DFT (r2SCAN) run on Si (space group Fd-3m), Nb dopant on the Si lattice site at the Shockley partial with 90° between its line and Burgers vector, Burgers vector 1/6⟨112⟩, line along ⟨110⟩, glide plane (111), core structure: glide set, with the single-period reconstruction, one defect per 15.4 Å of line finished: shortest interatomic distance from Nb in the bulk crystal (charge state 0) = 2.51 Å, Lowdin charge of Nb, bulk defect in charge state 0 = 0.60 e, Hirshfeld moment on the Nb atom in the bulk crystal (q = 0) = 0.73 Bohr magnetons, relaxation volume in the bulk, charge state 0 = 10.0 Å^3
DFT (PBEsol) run on Ta (space group Im-3m), Nb on Ta's site at the ⟨100⟩ edge dislocation, Burgers vector ⟨100⟩, line along ⟨011⟩, glide plane (011), one defect per 9.3 Å of line finished: Nb nearest-neighbour distance at the dislocation core = 2.66 Å, Löwdin Q(Nb), core site = 0.16 e, separation between the most favourable binding site and the centre of the dislocation core = 1.7 Å, Voronoi excess volume of its most favourable core site before segregation = 23.6 %